Simulation summary

Crystal, Space group, Functional, Bulk modulus [GPa]
Mg2Ti2GaB5, P-3m1, r2SCAN, 137
CsNbO3, Fd-3m, r2SCAN+rVV10, 144